DFT results

We ran r2SCAN meta-GGA on Rb4SeTe (space group P4/mmm, tetragonal) (remark: doubtful) and found that its hole effective mass mh* harmonically averaged over directions is 2.740 m_0.
When W3MoSO7 (space group Pm) is calculated with HSE06+D3(BJ), the hole effective mass mh* harmonically averaged over directions is 0.542 m_0, the Voigt–Reuss–Hill shear modulus is 66.32 GPa, the VRH Young's modulus is 167.7 GPa, the highest Γ-point phonon frequency of the simulation cell is 756.0 1/cm, the alloy formation enthalpy from the Pmm2 parent compounds W3MoS8 and W3MoO8 is 39.17 meV per atom and the ν (Hill average) is 0.265.
When La5YO9 (space group P31m) is calculated with DFT (PBEsol), the hole effective mass mh* harmonically averaged over directions is 2.292 m_0, the Voigt–Reuss–Hill shear modulus is 43.56 GPa, the VRH Young's modulus is 117.2 GPa, the second-order elastic constant C11 is 217.4 GPa and the second-order elastic constant C12 is 132.3 GPa.
When Pb7STe6 (space group R-3m) is calculated with r2SCAN meta-GGA, the hole effective mass mh* harmonically averaged over directions is 0.141 m_0.
We ran SG4 on CdHg2MgTe4 (space group I-4, tetragonal) and found that its hole effective mass mh* harmonically averaged over directions is 0.110 m_0.
We ran r2SCAN meta-GGA on ZrV2O4 (space group Imma) and found that its hole effective mass mh* harmonically averaged over directions is 1.254 m_0 and its largest atomic spin magnetic moment is 2.128 Bohr magnetons.
When Ca2S4Th (space group Cmmm, orthorhombic) is calculated with HLE17 (remark: doubtful), the hole effective mass mh* harmonically averaged over directions is 1.954 m_0.
When MgO6SeSn (space group P312, trigonal) is calculated with r2SCAN meta-GGA (remark: doubtful), the hole effective mass mh* harmonically averaged over directions is 3.918 m_0.
When Rb2TeCl4I2 (space group I4/m) is calculated with r²SCAN-L, the hole effective mass mh* harmonically averaged over directions is 1.396 m_0.
We ran HLE17 on MgSSc2SeTe2 (space group P1, triclinic) (remark: doubtful) and found that its hole effective mass mh* harmonically averaged over directions is 2.585 m_0.
When GeSSe3Sn (space group P3m1, trigonal) is calculated with r²SCAN+D3(BJ), the hole effective mass mh* harmonically averaged over directions is 0.437 m_0.
When AuCuRb2Se2 (space group C2/m, monoclinic) is calculated with DFT (PBEsol), the hole effective mass mh* harmonically averaged over directions is 0.381 m_0, the Voigt–Reuss–Hill shear modulus is 6.87 GPa, the VRH Young's modulus is 18.11 GPa, the ν (Hill average) is 0.318 and the polycrystalline longitudinal sound velocity is 2.297 km s⁻¹.